| Compound | Case | Functional | Remark | ΔE_ads (negative means binding) [eV] |
|---|---|---|---|---|
| HfCl4 adsorbed on α-cristobalite SiO2(101) with 4.9 F per nm² | coverage 0.61 per nm², intact | RPBE-D3//r2SCAN+rVV10 | not checked against measurements | -0.30 |